DFT results

Compound, Case, Method, Remark, Result
amorphous phase of In-Ga-Zn-O with 3:1:2 cation stoichiometry, "Ga atom (bonded to 4 O; 2.62 Å from the defect) at an O vacancy (charge +2; the missing O was bonded to 1 In, 1 Ga and 2 Zn; nearest metals Zn at 2.0 Å, Zn at 2.3 Å, In at 2.6 Å, Ga at 2.6 Å and In at 3.3 Å)", DFT (r2SCAN), such values missed their lab check; a learned potential made the glass, ⁷¹Ga quadrupolar coupling constant C_Q 12.3 MHz; EFG asymmetry parameter η 0.41
gas-phase dissociative electron attachment e⁻ + CoCp(PH3) → Co(PH3) + Cp⁻, -, r2SCAN-D4//ωB97X-D3(BJ), not checked against measurements; a ground state's spin is unsure, "Eth (thermochemical, 0 K) 2.25 eV"
pair of neutral Ar and Re atoms in vacuum, "different orbitals for different spins, lowest state found", scalar-relativistic r2SCAN, -, S² expectation value at an internuclear distance of 3.5 Å 8.79
gas-phase dissociative ionization e⁻ + Ti(NMe2)(OH)2 → Ti(NMe2)(OH) + OH⁺ + 2 e⁻, -, B2GP-PLYP-D3(BJ)//ωB97X-D3(BJ), not checked against measurements, "Eth (thermochemical, 0 K) 18.24 eV"